Calculated properties

harmonic transition-state theory on optB88-vdW//rev-vdW-DF2 predicts that the surface reaction Ru(acac)3(ads) → Ru(acac)2(ads) + acac(ads) on Ru(10-15) at an initial O coverage of 5.9 nm⁻² (1.69 nm² cell, acac: acetylacetonate) (remark: the same calculation in rev-vdW-DF2 missed its lab check on clean surfaces' barriers; the layer rearranges into a higher form than its reference, and a lower one may exist; the search may have missed a lower arrangement of the layer; may be too fast, as any rise to the separated fragments isn't counted) has a lg(k_fwd/s⁻¹) at 200 °C of 6.2, a lg(k_fwd/s⁻¹) at 300 °C of 7.5, a lg(k_fwd/s⁻¹) at 400 °C of 8.3 and a log10 of the reactive sticking probability at 300 °C, assuming no blocking by the layer of 0.0.

harmonic transition-state theory on RPBE//rev-vdW-DF2 predicts that the reaction Rh(acac)(cod)* → Rh(cod)* + acac* on Rh(211) precovered with 7.9 NH per nm² (1.78 nm² cell, acac: acetylacetonate, cod: 1,5-cyclooctadiene) (remark: may be too fast, as any rise to the separated fragments isn't counted; the reactant is unbound in this method, so this means little) has a lg(k_fwd/s⁻¹) at 200 °C of -1.0, a lg(k_fwd/s⁻¹) at 300 °C of 1.5 and a lg(k_fwd/s⁻¹) at 400 °C of 3.2.

harmonic transition-state theory on r2SCAN+rVV10//rev-vdW-DF2 gives the reaction Ir(C2H4)(Cp)* → Ir(C2H4)* + (Cp)* on Ir(111) (remark: the same calculation in rev-vdW-DF2 missed its lab check on barriers; an adsorbate's ring lies on the surface, and has nearly left its metal) a lg(k_fwd/s⁻¹) at 200 °C of 9.2, a lg(k_fwd/s⁻¹) at 300 °C of 9.9 and a lg(k_fwd/s⁻¹) at 400 °C of 10.4.

harmonic transition-state theory on RPBE//rev-vdW-DF2 gives scission of surface-bound Mo(C6H6)2 into surface-bound Mo(C6H6) and C6H6 on Mo(321) predosed with O to 10.8 atoms/nm² (slab area 1.67 × 10⁻¹⁴ cm² per cell) (remark: includes a transfer of charge that depends on the cell, and is probably overstated; an adsorbed state may be short-lived; it may split as it lands; the barrier may be far too high, as the top wasn't joined to the reactant; no saddle, as the path falls straight to the products; may be too fast, as any rise to the separated fragments isn't counted) a lg(k_fwd/s⁻¹) at 200 °C of -23.1, a lg(k_fwd/s⁻¹) at 300 °C of -16.8 and a lg(k_fwd/s⁻¹) at 400 °C of -12.4.

harmonic transition-state theory on optB88-vdW//rev-vdW-DF2 gives the reaction AlH(dmap)* → Al(dmap)* + H* on Al/Cu-terminated θ-CuAl2(101) (dmap: 1-dimethylamino-2-propoxide) (remark: the same calculation in rev-vdW-DF2 missed its lab check on barriers) a lg(k_fwd/s⁻¹) at 200 °C of 7.9, a lg(k_fwd/s⁻¹) at 300 °C of 8.8, a lg(k_fwd/s⁻¹) at 400 °C of 9.4 and a common logarithm of the rate constant of the back reaction in s⁻¹ per site, at 300 °C and unit coverages of 8.9.

harmonic transition-state theory on optB88-vdW//rev-vdW-DF2 predicts that the reaction Ru(EtCp)2* → Ru(cyclo[C(CHCH3)CHCHCHCH])(EtCp)* + H* on Al-terminated RuAl(100) precovered with 1.2 (EtCp) per nm² (1.61 nm² cell) (remark: the same calculation in rev-vdW-DF2 missed its lab check on clean surfaces' barriers; the layer rearranges into a higher form than its reference, and a lower one may exist; the search may have missed a lower arrangement of the layer; may be too fast, as any rise to the separated fragments isn't counted) has a lg(k_fwd/s⁻¹) at 200 °C of -2.8, a lg(k_fwd/s⁻¹) at 300 °C of -0.1, a lg(k_fwd/s⁻¹) at 400 °C of 1.8 and a log10 of the reactive sticking probability at 300 °C, assuming no blocking by the layer of -8.3.